Calculated properties

crystal  space group  case  functional  remark  result
Nb4Ni3Rh  Pmmm, orthorhombic  -  LDA  -  electronic density of states near the Fermi level (within about 0.2 eV) 0.890 states/eV per atom
In5As2Sb3  R-3m, rhombohedral  -  HSE06  -  electronic density of states near the Fermi level (within about 0.2 eV) 0.450 states/eV per atom
In4AlN4Sb  R3m, rhombohedral  (0001) in-plane biaxial strain of -2%  r2SCAN  -  electronic density of states near the Fermi level (within about 0.2 eV) 0.147 states/eV per atom; strain energy per atom 10.35 meV per atom; average in-plane stress (σxx + σyy)/2 (tensile > 0) -4.809 GPa
NiPtBi3  P2_1/m, monoclinic  +1.5% strain along [001], no Poisson relaxation  r2SCAN  -  electronic density of states near the Fermi level (within about 0.2 eV) 0.472 states/eV per atom
AuPd4  I4/mmm, tetragonal  -  r2SCAN  -  electronic density of states near the Fermi level (within about 0.2 eV) 1.618 states/eV per atom; G_Hill 39.78 GPa; E_VRH 111.1 GPa; C11 256.5 GPa; C12 117.8 GPa; C13 163.2 GPa
MnPtCu2  P4/mmm, tetragonal  at p = 2.5 GPa  LDA  -  electronic density of states near the Fermi level (within about 0.2 eV) 0.464 states/eV per atom; avg. Fermi velocity vF 4.197 10⁵ m/s; spin polarization P close to the Fermi level -32.03 %; max. atomic spin moment ms 3.685 Bohr magnetons; MAE (positive for easy axis) -0.304 meV per atom; magnetocrystalline anisotropy energy per unit volume (positive values favor an easy axis) -3.964 MJ/m³
CePt4In  F-43m, cubic  (001) in-plane biaxial strain of +1%  OFR2  -  electronic density of states near the Fermi level (within about 0.2 eV) 0.865 states/eV per atom
CoCu2Al4  C2/m  -  PBEsol  -  electronic density of states near the Fermi level (within about 0.2 eV) 0.506 states/eV per atom
In2BSbAs2  Imm2, orthorhombic  -0.5% uniaxial strain parallel to [100]  HSE06  -  electronic density of states near the Fermi level (within about 0.2 eV) 0.048 states/eV per atom
Zr3Rh2Ga4  P-6, hexagonal  at p = 8 GPa  vdW-DF3-opt1  -  electronic density of states near the Fermi level (within about 0.2 eV) 0.317 states/eV per atom
CrNbO3  R-3c  -  r2SCAN  -  electronic density of states near the Fermi level (within about 0.2 eV) 0.456 states/eV per atom; spin polarization P close to the Fermi level 92.47 %; max. atomic spin moment ms 3.981 Bohr magnetons
MnPd2PtNi4  P4/mmm  -  LDA  -  electronic density of states near the Fermi level (within about 0.2 eV) 1.648 states/eV per atom; spin polarization P close to the Fermi level -14.64 %; G_Hill 90.28 GPa; E_VRH 238.2 GPa; C11 310.6 GPa; C12 188.0 GPa
ZrNi7  P-6m2, hexagonal  -  PBEsol  -  electronic density of states near the Fermi level (within about 0.2 eV) 1.544 states/eV per atom; spin polarization P close to the Fermi level -42.63 %; G_Hill 68.34 GPa; E_VRH 184.3 GPa; C11 292.8 GPa; C12 164.8 GPa
Tl2AsGeH  P2_1/m, monoclinic  -  r²SCAN+rVV10  -  electronic density of states near the Fermi level (within about 0.2 eV) 0.183 states/eV per atom
ThCuPO  P4/nmm, tetragonal  (110) in-plane biaxial strain of +2%  PBEsol  -  electronic density of states near the Fermi level (within about 0.2 eV) 0.056 states/eV per atom; strain energy per atom 9.298 meV per atom; average in-plane stress (σxx + σyy)/2 (tensile > 0) 4.866 GPa
Fe2PdAl2B2  Cmmm, orthorhombic  (001) in-plane biaxial strain of -2.4%  PBEsol  -  electronic density of states near the Fermi level (within about 0.2 eV) 0.428 states/eV per atom; spin polarization P close to the Fermi level -0.01 %; max. atomic spin moment ms 1.093 Bohr magnetons; average in-plane stress (σxx + σyy)/2 (tensile > 0) -9.508 GPa
Co2Al3  I4/mmm, tetragonal  at p = 3 GPa  PBEsol+SOC  -  electronic density of states near the Fermi level (within about 0.2 eV) 0.469 states/eV per atom; max. atomic spin moment ms 0.537 Bohr magnetons; max. abs. orbital moment on a single atom 0.024 Bohr magnetons
D022 VAl3  -  -  PBEsol  -  electronic density of states near the Fermi level (within about 0.2 eV) 0.250 states/eV per atom; avg. Fermi velocity vF 2.131 10⁵ m/s
Ta2CoNiSi4  Pm, monoclinic  -  r²SCAN+rVV10  -  electronic density of states near the Fermi level (within about 0.2 eV) 0.384 states/eV per atom
NbRuCu4  F-43m  -  r²SCAN+rVV10  -  electronic density of states near the Fermi level (within about 0.2 eV) 0.555 states/eV per atom
Fe3Co4Si  I4/mmm  -  PBEsol+SOC  -  electronic density of states near the Fermi level (within about 0.2 eV) 0.793 states/eV per atom; max. atomic spin moment ms 2.678 Bohr magnetons; max. abs. orbital moment on a single atom 0.059 Bohr magnetons
MnCoSi  I4mm, tetragonal  at the lattice parameters of MnCoGe  PBEsol  -  electronic density of states near the Fermi level (within about 0.2 eV) 0.757 states/eV per atom; avg. Fermi velocity vF 2.708 10⁵ m/s; spin polarization P close to the Fermi level -6.46 %; G_Hill 66.12 GPa; E_VRH 168.9 GPa; C11 184.9 GPa
Nb4Ga2GeC  P-3m1  -  rMS-RPBEl  -  electronic density of states near the Fermi level (within about 0.2 eV) 0.535 states/eV per atom
ScTaPt4Ga2  P-6m2, hexagonal  at p = 9 GPa  PBEsol  -  electronic density of states near the Fermi level (within about 0.2 eV) 0.424 states/eV per atom
NpSbTe  P4/nmm, tetragonal  -  r2SCAN  -  electronic density of states near the Fermi level (within about 0.2 eV) 0.293 states/eV per atom; spin polarization P close to the Fermi level 56.87 %; max. atomic spin moment ms 3.813 Bohr magnetons
Ti3Cr2  R-3m, rhombohedral  at the lattice parameters of Ti3Mo2  r2SCAN  -  electronic density of states near the Fermi level (within about 0.2 eV) 0.788 states/eV per atom
Ag2Cu3In5  P3m1, trigonal  -  r2SCAN  doubtful  electronic density of states near the Fermi level (within about 0.2 eV) 0.322 states/eV per atom
Ir4Ni5  I4/mmm, tetragonal  -  PBEsol  -  electronic density of states near the Fermi level (within about 0.2 eV) 1.573 states/eV per atom; spin polarization P close to the Fermi level -11.02 %; max. atomic spin moment ms 0.326 Bohr magnetons
HgGe3C2  P3m1  -  SG4  -  electronic density of states near the Fermi level (within about 0.2 eV) 0.272 states/eV per atom
Hf2FeCd  P4/mmm, tetragonal  at the lattice parameters of Hf2FeIn  PBEsol+SOC  -  electronic density of states near the Fermi level (within about 0.2 eV) 1.009 states/eV per atom
IrPt3Cu2Al3  Pmm2, orthorhombic  -  vdW-DF  -  electronic density of states near the Fermi level (within about 0.2 eV) 0.431 states/eV per atom
W2SnS6  P3m1, trigonal  -  r²SCAN+D3(BJ)  -  electronic density of states near the Fermi level (within about 0.2 eV) 0.045 states/eV per atom